Computed values

Crystal, Space group, Case, Functional, Remark, Result
Pb4GeSi7, P3m1, -, TASK, doubtful: the cell's symmetry or starting geometry may have kept it from a lower structure, mean density of states in a window of roughly ±0.4 eV centred on EF 0.360 states/eV per atom
Rh5NiMo4Mg2, I4/mmm, "ε_biax = +2% in the (001) plane, all other strains zero", GAM, -, mean density of states in a window of roughly ±0.4 eV centred on EF 0.790 states/eV per atom
W3VSe6Te2, P-6m2, -, r²SCAN, "doubtful: the average over energy may be far from the value at the Fermi level itself, and can even change the other way", mean density of states in a window of roughly ±0.4 eV centred on EF 0.123 states/eV per atom
Co5O8, F-43m, -, r²SCAN+rVV10, -, mean density of states in a window of roughly ±0.4 eV centred on EF 0.737 states/eV per atom; spin polarization near EF -60.78 %; maximum local spin moment 2.713 μ_B
La12Zn3Al, P4/mmm, -, HSE, -, mean density of states in a window of roughly ±0.4 eV centred on EF 1.022 states/eV per atom
Cu2Y3GdO8, Amm2, -, GGA-PBEsol, -, mean density of states in a window of roughly ±0.4 eV centred on EF 0.121 states/eV per atom; spin polarization near EF 6.80 %; maximum local spin moment 6.838 μ_B
RuTiBa4O8, Cmmm, [010] axis strained uniaxially by -0.5%, DFT-LDA, -, mean density of states in a window of roughly ±0.4 eV centred on EF 0.268 states/eV per atom; spin polarization near EF -83.41 %; maximum local spin moment 1.253 μ_B
Cu2Pt2Zr3Hf5, Cm, under 4.5 GPa, GGA-PBEsol, -, mean density of states in a window of roughly ±0.4 eV centred on EF 0.647 states/eV per atom
V3Se, I-42m, [001] axis strained uniaxially by +1.5%, SCAN+rVV10, -, mean density of states in a window of roughly ±0.4 eV centred on EF 0.820 states/eV per atom
Ga8Ni3CoY4, Cm, -, r²SCAN, -, mean density of states in a window of roughly ±0.4 eV centred on EF 0.483 states/eV per atom
RhIn3, P42/mnm, at 8 GPa, DFT-LDA, -, mean density of states in a window of roughly ±0.4 eV centred on EF 0.275 states/eV per atom
Mo3TaSe6Te2, Cm, -, r²SCAN+D3(BJ), -, mean density of states in a window of roughly ±0.4 eV centred on EF 0.312 states/eV per atom
RhIr3LaCa, R-3m, -, LAK, -, mean density of states in a window of roughly ±0.4 eV centred on EF 0.737 states/eV per atom
Ni9MoAs2, P4/mmm, +2.4% equibiaxial strain in (110), r²SCAN, -, mean density of states in a window of roughly ±0.4 eV centred on EF 1.001 states/eV per atom; energy difference ΔE with respect to the unstrained lattice 12.01 meV atom⁻¹; mean in-plane normal stress in the tension-positive convention 7.238 GPa
V3NbO8, P2/m, -, GGA-PBEsol, -, mean density of states in a window of roughly ±0.4 eV centred on EF 0.505 states/eV per atom; spin polarization near EF 80.26 %; maximum local spin moment 1.401 μ_B
Ti3Te4, P6_3/m, -, GGA-PBEsol, -, mean density of states in a window of roughly ±0.4 eV centred on EF 0.663 states/eV per atom
TaNbCo4, P63mc, -, HSE, -, mean density of states in a window of roughly ±0.4 eV centred on EF 0.490 states/eV per atom; spin polarization near EF 0.60 %; maximum local spin moment 2.162 μ_B
MnCo15, Pm-3m, -, GGA-PBEsol, -, mean density of states in a window of roughly ±0.4 eV centred on EF 1.456 states/eV per atom; spin polarization near EF -71.02 %; maximum local spin moment 2.816 μ_B
Zr2Al4C5, R-3m, -0.75% equibiaxial strain in (10-10), vdW-DF2, -, mean density of states in a window of roughly ±0.4 eV centred on EF 0.164 states/eV per atom
Rh2Al3In3, Pmc21, at 2 GPa, v2-sregTM, -, mean density of states in a window of roughly ±0.4 eV centred on EF 0.355 states/eV per atom
NiPd2Ti5Si8, Pm, +2% equibiaxial strain in (001), r²SCAN, -, mean density of states in a window of roughly ±0.4 eV centred on EF 0.437 states/eV per atom; energy difference ΔE with respect to the unstrained lattice 7.591 meV atom⁻¹; mean in-plane normal stress in the tension-positive convention 4.350 GPa
Mn3CoFe2, P2/m, "ε_biax = -1.5% in the (010) plane, all other strains zero", GGA-PBEsol, -, mean density of states in a window of roughly ±0.4 eV centred on EF 1.254 states/eV per atom; maximum local spin moment 1.041 μ_B; energy difference ΔE with respect to the unstrained lattice 10.35 meV atom⁻¹; mean in-plane normal stress in the tension-positive convention -11.32 GPa
V3WO8, Cmmm, -, GGA-PBEsol, -, mean density of states in a window of roughly ±0.4 eV centred on EF 0.498 states/eV per atom; spin polarization near EF 52.09 %; maximum local spin moment 1.363 μ_B
Ni4Ti4GeSi3, Pm, -, r²SCAN, -, mean density of states in a window of roughly ±0.4 eV centred on EF 0.471 states/eV per atom